Simulation summary

Task: estimate the r2SCAN meta-GGA result for trigonal Mn2C in P-31m.
Answer: Pugh's ratio B/G 2.40, longitudinal sound velocity vL 6.27 km/s, transverse sound velocity 3.24 km/s and Debye sound velocity vD 3.63 km/s

Q: What does r2SCAN meta-GGA give for tetragonal Co4Ir in I4/m?
A: The magnitude of e²qQ/h at the Ir site is 28.0 MHz and the frequency of the uppermost Ir NQR line is 14.0 MHz.

Task: estimate the r²SCAN+rVV10 result for monoclinic KTl2OsBr8 in P2/m.
Answer: principal component of the electric field gradient at the osmium site -18.4 ×10²¹ V/m², electric field gradient asymmetry η at the osmium nucleus 0.08, magnitude of e²qQ/h at the Os site 382 MHz and frequency of the uppermost Os NQR line 191 MHz

Q: What does r2SCAN meta-GGA give for orthorhombic LuNpON in Pmma?
A: The E_f is -2.29 eV per atom.

Task: estimate the HSE06 with spin–orbit coupling result for electron carriers in orthorhombic TaNiB2 in Pnma.
Answer: absolute Seebeck coefficient S(T = 300 K) at doping level N = 1e+18 cm⁻³ 4 μV K⁻¹, absolute Seebeck coefficient S(T = 300 K) at doping level N = 1e+19 cm⁻³ 4 μV K⁻¹ and absolute Seebeck coefficient S(T = 300 K) at doping level N = 1e+20 cm⁻³ 4 μV K⁻¹

Task: estimate the r²SCAN with spin–orbit coupling result for FeNiAs in P4/nmm.
Answer: magnetocrystalline anisotropy constant 0.036 MJ/m³ and magnetic anisotropy energy (MAE) 0.0086 meV per magnetic atom

Task: estimate the r2SCAN meta-GGA result for orthorhombic Sr2RhIr2 in Immm.
Answer: principal component of the electric field gradient at the iridium site -15.2 ×10²¹ V/m², electric field gradient asymmetry η at the iridium nucleus 0.13, magnitude of e²qQ/h at the Ir site 299 MHz and frequency of the uppermost Ir NQR line 150 MHz

Q: What does r2SCAN meta-GGA give for tetragonal Ba3CaZn2 in P4/mmm?
A: The ρλ along the worst axis is 52.4 ×10⁻¹⁶ Ω m².

Q: What does r²SCAN with spin–orbit coupling give for electron carriers in tetragonal bismuth copper oxytelluride (BiCuOTe) in P4/nmm (remark: The undoped crystal's own electrons and holes change the coefficient by 10 μV/K or more up to 10²⁰ per cm³ at 300 K, up to 10²⁰ at 600 K and up to 10²¹ at 900 K, and the second set's often at heavier doping and lower temperature too. Those values, of which some even have their sign reversed, hang on the overlap, and on giving electrons and holes the same relaxation time. r2SCAN can close a real gap. HSE06 gives these bands a gap of 0.20 eV)?
A: The absolute Seebeck coefficient S(T = 300 K) at doping level N = 1e+18 cm⁻³ is 8 μV K⁻¹.

Q: What does r2SCAN meta-GGA give for the 197Au Mössbauer spectrum of tetragonal Y2AuGa in P4/mmm?
A: The gold quadrupole splitting Δ is 0.21 mm/s, the principal component of the electric field gradient at the gold site is 1.96 ×10²¹ V/m² and the electric field gradient asymmetry η at the gold nucleus is 0.00.

Q: What does r²SCAN shifted to the HSE06 gap give for orthorhombic AgPdPtO4 in Imma?
A: The absorption coefficient at 589 nm from direct transitions is 9.2 per μm.

Q: What does r²SCAN+rVV10 give for triclinic Pu2HCl8 in P-1?
A: The magnitude of ms(Pu) with SOC is 4.13 μ_B and the total ms (with SOC) is 8.69 μB per formula unit.

Task: estimate the r²SCAN with spin–orbit coupling result for tetragonal Mn2Al3 in I4/mmm.
Answer: magnetocrystalline anisotropy constant 0.19 MJ/m³ and magnetic anisotropy energy (MAE) 0.043 meV per magnetic atom

Task: estimate the r2SCAN meta-GGA result for a neutral vacancy on the W sublattice in triclinic silver pyrotungstate (Ag2W2O7) in P-1 (W-rich chemical potentials, position 2i, (x, y, z) = (0.23, 0.25, 0.72)).
Answer: unrelaxed formation energy E_f 17.31 eV

Task: estimate the r2SCAN meta-GGA result for trigonal Rb3Hg2ZnF9 in P-3m1.
Answer: principal component of the electric field gradient at the mercury site -0.83 ×10²¹ V/m², electric field gradient asymmetry η at the mercury nucleus 0.00, magnitude of e²qQ/h at the Hg site 7.81 MHz and frequency of the uppermost Hg NQR line 3.90 MHz

Task: estimate the r2SCAN meta-GGA result for monoclinic La3CoGa2 in C2/c.
Answer: volume per atom 25.8 Å^3/atom